First-principles data

compound; space group; system; functional; result; experimental value
tetragonal Nb-V-In-Sn compound Nb2V4InSn(103) slab; P4/mmm; -; DFT (PBEsol); surface energy 2.16 J/m²; -
orthorhombic Sr3LaScAs4 (strontium lanthanum scandium arsenide); Pnma; -; DFT (r2SCAN); "density 4.45 g/cm³; cohesive energy 4.22 eV/atom"; -
tetragonal TaF5 (tantalum pentafluoride); I4/m; non-spin-polarized; DFT (r2SCAN); "density 5.42 g/cm³; cohesive energy 5.46 eV/atom"; TaF5 (monoclinic, C2/m): density 5.1 g/cm³
triclinic Cu-Ag-Bi compound CuAgBi; P1; -; r²SCAN+rVV10; volume 21.3 Å³ per atom; -